Q: What does r2SCAN on HSE06 geometries give for the Ni_{Hf} defect in m-HfO2 (charge +1, spin 1/2, about C1 symmetry, nucleus: Hf with 7 O at 2.04 to 2.37 Å, 2.37 Å from the atom with the most spin) (remark: hardly checked against measurements for such a metal; a lower, rearranged state exists; the ground state is unsure; the isotropic part lacks core polarization)?
A: The isotropic ¹⁷⁷Hf hyperfine coupling a is -11.3 MHz and the axial ¹⁷⁷Hf hyperfine coupling b (A∥ = a + 2b) is -0.48 MHz.